Crystal & Symmetry & Theory & Result \\
\hline
Ba2Pd6GaP & R-3m, No. 166 & r2SCAN & closest Pd–P contact distance 2.36 Å; closest Pd–Ga contact distance 2.52 Å; closest Ba–Pd contact distance 3.34 Å \\
Sr2Rh3PdSn4 & P-4m2, No. 115 & r2SCAN & closest Rh–Sn contact distance 2.61 Å; closest Pd–Sn contact distance 2.65 Å; closest Sr–Rh contact distance 3.45 Å \\
Cs2Rb3KH6 & C2/m, No. 12 & r²SCAN+rVV10 & closest Rb–H contact distance 2.91 Å; closest K–H contact distance 2.93 Å; closest Cs–H contact distance 3.07 Å \\
Ni2VTeSe2 & P21/m, No. 11 & r²SCAN+rVV10 & closest Ni–Se contact distance 2.32 Å; closest Ni–Te contact distance 2.48 Å; closest V–Se contact distance 2.49 Å \\
Cs2AgPu3O12 & R-3m & r²SCAN+U & closest Pu–O contact distance 1.81 Å; closest Ag–O contact distance 2.37 Å; closest Cs–O contact distance 3.27 Å \\
Ag6ZnGa5 & C2/m, No. 12 & r2SCAN & closest Ag–Ga contact distance 2.75 Å; closest Ag–Zn contact distance 2.76 Å \\
Sr2AuGa4Al3 & P-4m2 & r2SCAN & closest Ga–Al contact distance 2.57 Å; closest Au–Ga contact distance 2.65 Å; closest Sr–Ga contact distance 3.35 Å \\
Ca2Cu2Sn3 & Cmcm, No. 63 & r2SCAN & closest Cu–Cu contact distance 2.63 Å; closest Cu–Sn contact distance 2.63 Å; closest Ca–Cu contact distance 3.06 Å; closest Ca–Sn contact distance 3.20 Å \\
Cu3AuS2 & P1, No. 1 & r2SCAN & closest Cu–S contact distance 2.17 Å; closest Au–S contact distance 2.36 Å \\
As3SI7 & Cm, No. 8 & r²SCAN+rVV10 & closest As–S contact distance 2.36 Å; closest As–I contact distance 2.66 Å \\
SrPbZn2F8 & I-4 & r2SCAN & closest Zn–F contact distance 1.92 Å; closest Sr–F contact distance 2.48 Å; closest Pb–F contact distance 2.52 Å \\
YPtAuZn & R3m & r2SCAN & closest Pt–Zn contact distance 2.59 Å; closest Au–Zn contact distance 2.75 Å; closest Y–Pt contact distance 2.96 Å \\
C12H8N2O9P2VZn2 & P-1 & r²SCAN+rVV10 & closest H–C contact distance 1.08 Å; closest N–C contact distance 1.32 Å; closest C–C contact distance 1.36 Å; closest P–O contact distance 1.51 Å; closest V–O contact distance 1.59 Å; closest Zn–O contact distance 1.89 Å \\
Ag4Au4Bi & I4/mmm, No. 139 & r2SCAN & closest Au–Au contact distance 2.85 Å; closest Ag–Ag contact distance 2.87 Å; closest Au–Bi contact distance 3.00 Å \\
YRhPO & P4/nmm, No. 129 & r2SCAN & closest Y–O contact distance 2.25 Å; closest Rh–P contact distance 2.34 Å \\
CsRbSiTe2Se & C2/m, No. 12 & r²SCAN+rVV10 & closest Si–Se contact distance 2.36 Å; closest Si–Te contact distance 2.45 Å; closest Rb–Te contact distance 3.59 Å; closest Cs–Te contact distance 3.80 Å \\